Calculated properties

With r2SCAN-D4/SMD//B3LYP-D4, we obtain for the aqueous oxidation of the Ge-Ge bond of GeH-Ge at a corner of a ten-atom cage cut from germanium and capped with H, as on a (111) face (a cluster model of germanium) by HO2⁻ (3 further explicit waters, etchant at 1 mol/L, multistep oxidation) (remark: this method missed its lab check; the change with temperature is unreliable; ωB97M-V's barriers for Ge and SiGe are far above those from measured etch rates) a log10(k_Eyring/s⁻¹) per bond at 80 °C with 1 mol/L etchant of -1.3. With r2SCAN-D4/SMD//B3LYP-D4, we obtain for Zr-O cleavage by aqueous acetic acid in a Zr(OH)3-OZr(OH)3 cluster representing ZrO2 (3 further explicit waters, etchant at 1 mol/L, a path on which the metal first binds the new group) (remark: this method missed its lab check; the change with temperature is unreliable; the metal has fewer neighbors than in many solids, so may react far more easily than its film; the metal may hold too few waters; ωB97M-V's barriers on metals are below measured ones; forms with a further bridge, which can be much lower, were left out) a log10(k_Eyring/s⁻¹) per bond at 80 °C with 1 mol/L etchant of 6.2. With PBE0-D3(BJ)/SMD//B3LYP-D4, we obtain for the aqueous cleavage of the Si-C bond of Si(OH)3-CH3 (a cluster model of a low-k organosilicate) by water (4 further explicit waters, in pure water, direct path with no adduct) (remark: this method missed its lab check; the change with temperature is unreliable) a per-bond log10 TST rate (rate in s⁻¹) in water alone at T = 80 °C of -17.8 and a per-bond log10 TST rate (rate in s⁻¹) in water alone at T = 160 °C of -14.0. With PBE0-D3(BJ)/SMD//B3LYP-D4, we obtain for the Al(NH2)2(NH3)-NHAl(NH2)2(NH3) + H2O2(aq) Al-N bond-cleavage step without O-O scission, on a cluster model of AlN (3 further explicit waters, etchant at 1 mol/L, a path on which the metal first binds the new group) (remark: this method missed its lab check; the change with temperature is unreliable; the metal has fewer neighbors than in many solids, so may react far more easily than its film; the metal may hold too few waters; ωB97M-V's barriers on metals are below measured ones; forms with a further bridge, which can be much lower, were left out) a log10(k_Eyring/s⁻¹) per bond at 80 °C with 1 mol/L etchant of 5.5. Calculations on Zn–Se bond cleavage in Zn(OH)(H2O)2-SeH (a cluster model of ZnSe) by HCl in aqueous solution (3 further explicit waters, etchant at 1 mol/L, its parts already together, a path on which the metal first binds the new group) with r2SCAN-D4/SMD//B3LYP-D4 (remark: this method missed its lab check; the change with temperature is unreliable; the metal has fewer neighbors than in many solids, so may react far more easily than its film; the metal may hold too few waters; ωB97M-V's barriers on metals are below measured ones) yield a base-10 logarithm of the per-bond Eyring rate in s⁻¹ at 80 °C and a pre-associated etchant concentration of 1 mol L⁻¹ of 4.5. With PBE0-D3(BJ)/SMD//B3LYP-D4, we obtain for the Si(OH)3-Si(SiH3)3 + CH3CO3H reaction (aqueous Si-Si oxidation, cluster model of Si) (3 further explicit waters, etchant at 1 mol/L, multistep oxidation) (remark: this method missed its lab check; the change with temperature is unreliable) a log10(k_Eyring/s⁻¹) per bond at 80 °C with 1 mol/L etchant of 0.9. With LC-ωPBE-D3(BJ)/SMD//B3LYP-D4, we obtain for the aqueous cleavage of the Ge-H bond of Ge(SiH3)3-H (a cluster model of SiGe) by NH2O⁻ (3 further explicit waters, etchant at 1 mol/L, associative path) (remark: this method missed its lab check; the change with temperature is unreliable; ωB97M-V's barriers for Ge and SiGe are far above those from measured etch rates) a log10(k_Eyring/s⁻¹) per bond at 80 °C with 1 mol/L etchant of -8.1. Calculations on the aqueous cleavage of the Ge-Ge bond of GeH2-Ge on an edge of a ten-atom cage cut from germanium and capped with H, as on a (100) face (a cluster model of germanium) by OH⁻ (3 further explicit waters, etchant at 1 mol/L, direct path with no adduct) with LC-ωPBE-D3(BJ)/SMD//B3LYP-D4 (remark: this method missed its lab check; the change with temperature is unreliable; ωB97M-V's barriers for Ge and SiGe are far above those from measured etch rates) yield a log10(k_Eyring/s⁻¹) per bond at 80 °C with 1 mol/L etchant of -7.7. With PBE0-D3(BJ)/SMD//B3LYP-D4, we obtain for the wet chemical oxidation of the Si-Ge bond in SiGe (cluster model Si(GeH3)(SiH3)(OH)-GeH3) by HO2⁻ in water (3 further explicit waters, etchant at 1 mol/L, multistep oxidation) (remark: this method missed its lab check; the change with temperature is unreliable; ωB97M-V's barriers for Ge and SiGe are far above those from measured etch rates) a log10(k_Eyring/s⁻¹) per bond at 80 °C with 1 mol/L etchant of 6.4. With r2SCAN-D4/SMD//B3LYP-D4, we obtain for the aqueous cleavage of the Si-Ge bond of SiH2(GeH3)-GeH3 (a cluster model of SiGe) by water (1 further explicit water, in pure water, direct path with no adduct) (remark: this method missed its lab check; the change with temperature is unreliable; ωB97M-V's barriers for Ge and SiGe are far above those from measured etch rates) a per-bond log10 TST rate (rate in s⁻¹) in water alone at T = 80 °C of -8.4 and a per-bond log10 TST rate (rate in s⁻¹) in water alone at T = 160 °C of -5.7. With ωB97M-V/C-PCM//B3LYP-D4, we obtain for Si–Si cleavage through H3PO4-assisted water attack on SiH2(OH)-SiH3 (a molecular model of silicon) in aqueous solution (3 further explicit waters, etchant at 1 mol/L, direct path with no adduct) (remark: this method missed its lab check; the change with temperature is unreliable) a log10(k_Eyring/s⁻¹) per bond at 80 °C with 1 mol/L etchant of -6.3 and a log10(k_Eyring/s⁻¹) per bond at 160 °C with 1 mol/L etchant of -4.6. Calculations on the oxidation of the Ge–Ge bond in the germanium cluster model Ge(GeH3)(OH)F–GeH3 by HO2⁻ in aqueous solution (3 further explicit waters, etchant at 1 mol/L, multistep oxidation) with r2SCAN-D4/SMD//B3LYP-D4 (remark: this method missed its lab check; the change with temperature is unreliable; ωB97M-V's barriers for Ge and SiGe are far above those from measured etch rates) yield a log10(k_Eyring/s⁻¹) per bond at 80 °C with 1 mol/L etchant of 8.8. With r2SCAN-D4/SMD//B3LYP-D4, we obtain for F⁻ cleavage of the Si-O bond in Si(CH2OH)(OH)2-OSiH3, a cluster model of a low-k film or silane monolayer, in aqueous solution (3 further explicit waters, etchant at 1 mol/L, associative path) (remark: this method missed its lab check; the change with temperature is unreliable) a log10(k_Eyring/s⁻¹) per bond at 80 °C with 1 mol/L etchant of 4.6. Calculations on the aqueous oxidation of the Si-Si bond of SiF-Si at a corner of a ten-atom cage cut from silicon and capped with H, as on a (111) face (a cluster model of silicon) by H2O2 with F⁻ (3 further explicit waters, etchant at 1 mol/L, its parts already together, multistep oxidation) with PBE0-D3(BJ)/SMD//B3LYP-D4 (remark: this method missed its lab check; the change with temperature is unreliable) yield a base-10 logarithm of the per-bond Eyring rate in s⁻¹ at 80 °C and a pre-associated etchant concentration of 1 mol L⁻¹ of 1.1. With r2SCAN-D4/SMD//B3LYP-D4, we obtain for the aqueous reaction Si(CH3)2F-OSiH3 + H2O (Si–O cleavage, low-k organosilicate cluster model) (3 further explicit waters, in pure water, associative path) (remark: this method missed its lab check; the change with temperature is unreliable) a per-bond log10 TST rate (rate in s⁻¹) in water alone at T = 80 °C of -1.4 and a per-bond log10 TST rate (rate in s⁻¹) in water alone at T = 160 °C of -0.3. With LC-ωPBE-D3(BJ)/SMD//B3LYP-D4, we obtain for acidic In–P hydrolysis (cluster: InCl2(H2O)-PH2, model for: InP, etchant: aq. H3O⁺) (3 further explicit waters, etchant at 1 mol/L, hydrolysis) (remark: this method missed its lab check; the change with temperature is unreliable; the metal has fewer neighbors than in many solids, so may react far more easily than its film; the metal may hold too few waters; ωB97M-V's barriers on metals are below measured ones) a log10(k_Eyring/s⁻¹) per bond at 80 °C with 1 mol/L etchant of 3.3 and a log10(k_Eyring/s⁻¹) per bond at 160 °C with 1 mol/L etchant of 3.2.